Simulation summary

hybrid DFT (HSE06) gives Sb-site Re in orthorhombic Sb2Se3 in Pnma, No. 62 (on the 4c site with 5 Se neighbours at a mean 2.84 Å) (remark: this charge state isn't settled) a shortest Re–Se bond length, q = 0 of 2.40 Å, a Δr(Re) from the lattice site, q = 0 of 0.28 Å, a shortest Re–Se bond length, q = -1 of 2.40 Å and a Δr(Re) from the lattice site, q = -1 of 0.26 Å.